{"compound": "tetragonal K3CsS2", "space_group": "P-4m2, no. 115", "method": "DD-r2SCANH", "calculated band gap [eV]": 4.11}
{"compound": "monoclinic Al2Ba3GeSi", "space_group": "C2/m, no. 12", "method": "PET-OMat-S (machine-learned potential)", "arithmetic mean of the Voigt and Reuss shear moduli [GPa]": 18.71, "E_Hill [GPa]": 47.19, "maximum phonon frequency at Γ (simulation cell) [cm⁻¹]": 355.2, "energy difference ΔE with respect to the Imm2 ordered configuration [meV/atom]": 0.013, "νH": 0.261, "longitudinal wave velocity of the polycrystalline aggregate [km s⁻¹]": 3.716}
{"compound": "hexagonal Ge2Bi2Te5", "space_group": "P-3m1", "system": "-2.4% biaxial strain in the (0001) plane", "method": "r2SCAN+rVV10", "directional harmonic mean hole mass ⟨1/mh*⟩⁻¹ [m₀]": 0.139, "E(ε) − E(0) [meV/atom]": 9.727, "average in-plane normal stress (+ tensile, − compressive) [GPa]": -2.102}
{"compound": "HFeOSe", "space_group": "Pm", "method": "DFT (r2SCAN)", "volume [Å³/atom]": 13.9}
{"compound": "tetragonal Al3PtRu2", "space_group": "P4/mmm, no. 123", "method": "SevenNet-l3i5 (machine-learned potential)", "lowest optical phonon frequency at Γ (imaginary shown as negative) [cm⁻¹]": 66.39}
{"compound": "SrW2S6", "space_group": "C2/m", "method": "r2SCAN-L", "calculated minimum direct band gap [eV]": 0.963}
{"compound": "stannite ZnCu2SiTe4", "method": "B3LYP", "volume [Å³/atom]": 28.4}
{"compound": "tetragonal LiBSe2", "space_group": "I-42d, no. 122", "system": "-1.5% uniaxial strain along [001]", "method": "DFT (PBEsol)", "lowest photon energy hν with α ≥ 10 μm⁻¹ [eV]": 3.719, "spectral reflectance at 589 nm [%]": 23.05, "real refractive index (589 nm)": 2.847, "Im(ñ) at 589 nm": 0.000, "real refractive index (193 nm)": 2.247, "Im(ñ) at 193 nm": 2.316}
{"compound": "trigonal NiCoPt", "space_group": "P3m1, no. 156", "method": "DFT (LDA)", "net magnetic moment μ [μB per atom]": 0.90}
{"compound": "tetragonal AlAgMg2Te4", "space_group": "I-42m, no. 121", "method": "DD-r2SCANH", "calculated minimum direct band gap [eV]": 3.028}
{"compound": "Cs2InSb", "space_group": "P21/m", "system": "+1% uniaxial strain along [010], other dimensions held", "method": "DFT (r2SCAN)", "remark": "doubtful", "me* [m₀]": 1.04}
{"compound": "trigonal Sn3Ni2Ag7", "space_group": "P3m1, no. 156", "method": "DFT (PBEsol)", "net magnetic moment μ [μB per atom]": 0.02}
{"compound": "Rh2MnIn", "space_group": "P4/mmm", "system": "spins up-up-down", "method": "WC", "largest atomic spin magnetic moment [μ_B]": 3.768, "energy relative to the solution from a ferromagnetic initial guess [meV per Mn atom]": 28.73}
{"compound": "Rh5Pt", "space_group": "Cmmm", "method": "hybrid DFT (HSE06)", "calculated band gap [eV]": 0.00}
{"compound": "rhombohedral COTe", "space_group": "R3m, no. 160", "system": "at 2 GPa", "method": "r2SCAN+D3(BJ)", "directional harmonic mean hole mass ⟨1/mh*⟩⁻¹ [m₀]": 1.123}
{"compound": "orthorhombic ZnIrLaCa", "space_group": "Amm2, no. 38", "method": "DFT (r2SCAN)", "volume [Å³/atom]": 24.6}
{"compound": "rhombohedral Hg2Cd3SSe4", "space_group": "R3m, no. 160", "system": "+1% uniaxial strain along [0001]", "method": "hybrid DFT (HSE06)", "calculated band gap [eV]": 0.56}
{"compound": "Au6InSb", "space_group": "Pmm2", "method": "HISS+SOC", "remark": "doubtful: the k-mesh, or the interpolation on it, may be too coarse", "density of states N(E) averaged over approximately EF ± 0.2 eV [states/eV per atom]": 0.240}
{"compound": "tetragonal Al2NaKGe2", "space_group": "P4mm, no. 99", "method": "PET-OMAD-S (machine-learned potential)", "elastic constant C44 [GPa]": 13.60, "νH": 0.227}
{"compound": "hexagonal CHBr3", "space_group": "P63, no. 173", "system": "at 8 GPa", "method": "HSE06+D3", "volume [Å³/atom]": 17.6}
{"compound": "Cs5AgAs2", "space_group": "R-3m", "method": "PET-OMat-S+D3(BJ) (machine-learned potential)", "volume [Å³/atom]": 39.8}
{"compound": "monoclinic Al3In2Sc2As7", "space_group": "Cm, no. 8", "method": "DFT (r2SCAN)", "D_calc [g/cm^3]": 5.388, "mean NN distance [angstrom]": 2.645, "unit-cell edge length a [angstrom]": 12.16, "b [angstrom]": 5.489, "unit-cell parameter c [angstrom]": 8.635, "lattice parameter β (conventional cell) [degrees]": 98.45}
{"compound": "tetragonal AgAuHf", "space_group": "I4mm, no. 107", "method": "vdW-DF", "density of states N(E) averaged over approximately EF ± 0.2 eV [states/eV per atom]": 0.608, "average band velocity magnitude at EF [10⁵ m/s]": 2.555}
{"compound": "trigonal In2LuYO6", "space_group": "P-3m1, no. 164", "method": "DFT (LDA)", "me* [m₀]": 0.30}